{"compound": "rhombohedral InO3Sc", "space_group": "R-3, no. 148", "method": "LDA", "calculated bandgap [eV]": 3.39}